First-principles data

Q: What does Boltzmann equation in r2SCAN, with Ba's mass set to 48 give for BaAl2Ge2O8 in R-3 (temperature: 300, mass of: Ba, mass: 48.0)?
A: The average lattice thermal conductivity at 300 K (BTE, r2SCAN) with the atomic mass of one element changed is 4.62 W/m-K, the maximum directional κ_L at 300 K from the r2SCAN phonon Boltzmann transport equation with one element's mass modified is 6.02 W/m-K, the lowest directional κ_L at 300 K (r2SCAN, phonon BTE, mass of one element altered) is 1.83 W/m-K, the ratio of κ_ph along the most conductive direction to that along the least conductive at 300 K with one element assigned a different mass (Boltzmann transport, r²SCAN meta-GGA) is 3.29, the direction-averaged κ_L at 300 K without isotope scattering (r2SCAN phonon BTE, modified atomic mass for one element) is 4.65 W/m-K and the r²SCAN BTE mode-averaged phonon linewidth normalized by frequency at 300 K with mass substitution on one element is 2.1 %.

Task: estimate the Boltzmann equation in r2SCAN+D4, with Cl's mass set to 79.9 result for Cl1 Lu1 S1 in Pbcn, orthorhombic (temperature: 300, mass of: Cl, mass: 79.9).
Answer: average lattice thermal conductivity at 300 K (BTE, r2SCAN) with the atomic mass of one element changed 3.86 W/m-K, maximum directional κ_L at 300 K from the r2SCAN phonon Boltzmann transport equation with one element's mass modified 5.72 W/m-K, lowest directional κ_L at 300 K (r2SCAN, phonon BTE, mass of one element altered) 0.26 W/m-K, ratio of κ_ph along the most conductive direction to that along the least conductive at 300 K with one element assigned a different mass (Boltzmann transport, r²SCAN meta-GGA) 21.72, direction-averaged κ_L at 300 K without isotope scattering (r2SCAN phonon BTE, modified atomic mass for one element) 3.95 W/m-K and r²SCAN BTE mode-averaged phonon linewidth normalized by frequency at 300 K with mass substitution on one element 2.0 %

Task: estimate the Boltzmann equation in r2SCAN, with H's mass set to 4 result for beryllium hydride in I-42d, tetragonal (temperature: 300, mass of: H, mass: 4.0).
Answer: average lattice thermal conductivity at 300 K (BTE, r2SCAN) with the atomic mass of one element changed 8.83 W/m-K, maximum directional κ_L at 300 K from the r2SCAN phonon Boltzmann transport equation with one element's mass modified 9.52 W/m-K, lowest directional κ_L at 300 K (r2SCAN, phonon BTE, mass of one element altered) 7.46 W/m-K, ratio of κ_ph along the most conductive direction to that along the least conductive at 300 K with one element assigned a different mass (Boltzmann transport, r²SCAN meta-GGA) 1.28, direction-averaged κ_L at 300 K without isotope scattering (r2SCAN phonon BTE, modified atomic mass for one element) 8.84 W/m-K and r²SCAN BTE mode-averaged phonon linewidth normalized by frequency at 300 K with mass substitution on one element 3.4 %

Task: estimate the Boltzmann equation in r2SCAN+rVV10, with Mg's mass set to 300 result for Cl4 Dy2 Mg1 O2 in P-3m1, trigonal (temperature: 300, mass of: Mg, mass: 300.0).
Answer: average lattice thermal conductivity at 300 K (BTE, r2SCAN) with the atomic mass of one element changed 7.92 W/m-K, maximum directional κ_L at 300 K from the r2SCAN phonon Boltzmann transport equation with one element's mass modified 11.57 W/m-K, lowest directional κ_L at 300 K (r2SCAN, phonon BTE, mass of one element altered) 0.63 W/m-K, ratio of κ_ph along the most conductive direction to that along the least conductive at 300 K with one element assigned a different mass (Boltzmann transport, r²SCAN meta-GGA) 18.34, direction-averaged κ_L at 300 K without isotope scattering (r2SCAN phonon BTE, modified atomic mass for one element) 8.09 W/m-K and r²SCAN BTE mode-averaged phonon linewidth normalized by frequency at 300 K with mass substitution on one element 2.0 %

Task: estimate the Boltzmann equation in r2SCAN+rVV10, with Tl's mass set to 132.9 result for Ge2 Se5 Tl2 in C2/c, monoclinic (temperature: 300, mass of: Tl, mass: 132.9).
Answer: average lattice thermal conductivity at 300 K (BTE, r2SCAN) with the atomic mass of one element changed 0.33 W/m-K, maximum directional κ_L at 300 K from the r2SCAN phonon Boltzmann transport equation with one element's mass modified 0.37 W/m-K, lowest directional κ_L at 300 K (r2SCAN, phonon BTE, mass of one element altered) 0.29 W/m-K, ratio of κ_ph along the most conductive direction to that along the least conductive at 300 K with one element assigned a different mass (Boltzmann transport, r²SCAN meta-GGA) 1.27, direction-averaged κ_L at 300 K without isotope scattering (r2SCAN phonon BTE, modified atomic mass for one element) 0.33 W/m-K and r²SCAN BTE mode-averaged phonon linewidth normalized by frequency at 300 K with mass substitution on one element 3.8 %

Task: estimate the Boltzmann equation in r2SCAN, with Pb's mass set to 40 result for As2 O6 Pb1 in P-31m, trigonal (temperature: 300, mass of: Pb, mass: 40.0).
Answer: average lattice thermal conductivity at 300 K (BTE, r2SCAN) with the atomic mass of one element changed 11.57 W/m-K, maximum directional κ_L at 300 K from the r2SCAN phonon Boltzmann transport equation with one element's mass modified 14.82 W/m-K, lowest directional κ_L at 300 K (r2SCAN, phonon BTE, mass of one element altered) 5.07 W/m-K, ratio of κ_ph along the most conductive direction to that along the least conductive at 300 K with one element assigned a different mass (Boltzmann transport, r²SCAN meta-GGA) 2.92, direction-averaged κ_L at 300 K without isotope scattering (r2SCAN phonon BTE, modified atomic mass for one element) 11.58 W/m-K and r²SCAN BTE mode-averaged phonon linewidth normalized by frequency at 300 K with mass substitution on one element 1.3 %